First-principles data

crystal & space group & functional & total magnetic moment per atom [μB/atom] \\
\hline
ζ-V$_2$O$_5$ & C2/m & r²SCAN & 0.00 \\
ordered PbI$_{1.5}$Br$_{0.5}$ & P2$_1$/m & r²SCAN+rVV10 & 0.00 \\